DFT results

crystal	symmetry	functional	remark	top zone-centre optical mode [1/cm]
Hf2TiO6	Pbcn, No. 60	r2SCAN	without LO-TO splitting	820
Mn4Ti3Ge5O20	P-1, No. 2	r2SCAN+U	without LO-TO splitting	902
Na6Cu3Ti2GeO12	P-1, No. 2	r2SCAN+U	without LO-TO splitting	645
Cu2ZnTi2Ta2O12	Pnnn, No. 48	r2SCAN+U	without LO-TO splitting	835
CaSm2Se4	I-42d	HSEsol	without LO-TO splitting	203
V2Mo2O11	R-3m, No. 166	r2SCAN+U	without LO-TO splitting	1047
SrLaAlHfO6	R3, No. 146	r2SCAN	without LO-TO splitting	795
YMg5Al9C10	P1, No. 1	r2SCANh	without LO-TO splitting	756
Gd2Si2O7	Fd-3m, No. 227	r2SCAN	without LO-TO splitting	741
LiSr2Al(CN2)4	Pban, No. 50	r2SCANh	without LO-TO splitting	2272
Na2CuTiO4	C2/c	r2SCAN+U	without LO-TO splitting	682
KNa11Al4F24	R3, No. 146	r2SCAN	without LO-TO splitting	641
Cs2Zn2(SO4)3	P213, No. 198	HSE06	without LO-TO splitting	1234
clinopyroxene ZnSiO3	C2/c, No. 15	r2SCAN	without LO-TO splitting	1067
Ba2Gd2Cu2Ti2O11	Pmc21, No. 26	r2SCAN+U	without LO-TO splitting	774
BiInO3	R3c	r2SCAN	without LO-TO splitting	619